Calculated properties

Al on W's site beside a vacancy of Se in free-standing monolayer 2H-WSe2 was studied in r²SCAN+rVV10 (remark: not checked against measurements), where its binding energy (positive if they attract) (between neutral defects) equals 1.11 eV. Sn on B's site beside O on N's site in free-standing monolayer h-BN was studied in HSE06 (remark: depends on the cell's size; not checked against measurements), where its binding energy (positive if they attract) (between neutral defects) equals 5.29 eV.